First-principles data

formula; space group; theory; average imaginary part of the interband relative permittivity (800–2500 nm)
MgCoSi2; Cmcm; r2SCAN; 12
Sc6Ru2Bi; Immm; r2SCAN; 36
Zr3Ru4In; R-3m; r2SCAN; 24
Bi2Cu2InO4Te2; I4/mmm; r²SCAN+rVV10; 3.8
BiSc6Se5; C2/m; r2SCAN; 18
MgZrCo2; P4/mmm; r2SCAN; 17
Zr2Al3Si2; C2/m; r2SCAN; 36
Ti3Co2Pd; P4/mmm; r2SCAN; 42
Sc2Pd9Ag; P4/mmm; r2SCAN; 30
ScRh2P2; I4/mmm; r2SCAN; 29
LaZn3Al; Cmme; r2SCAN; 30
Y4RuZn3; Pmmm; r2SCAN; 24